r2SCAN+rVV10 predicts that the reaction Hf-O + H2 → Hf-H + H-O of one molecule with one Hf-O bond in Hf2Si2O5N2 in the amorphous state (at one 2.11 Å bond picked for a low product, with the attacked Hf bonded to 4 O and 2 N, and the leaving O to 3 Hf at angles of 91° and 122° to the bond, with the molecule beside it, before it reacts) (remark: a learned potential made the glass) has a distance between the attacked Hf and the leaving O of 2.21 Å, a separation between the Hf under attack and the incoming molecule's attacking H of 2.36 Å, a H···H distance (attacking atom of the molecule to transferred atom) of 0.76 Å and a separation between the departing oxygen and the hydrogen being transferred of 2.23 Å.